Computed values

180° domain boundary on (11-20) in wurtzite BN, armchair-oriented inversion boundary by r2SCAN+rVV10 -> average bond length of B in the domain interior 1.563 Å, mean B bond length at the domain wall 1.555 Å, average bond distance around B in the transition state of domain-wall migration 1.551 Å